First-principles data

With r2SCAN, we obtain for Al33Co14Ti12 in P4/mmm a largest local moment of 0.58 Bohr magnetons, a spontaneous magnetization of 0.06 T and a magnitude of the spin polarization at the Fermi level of 29 %.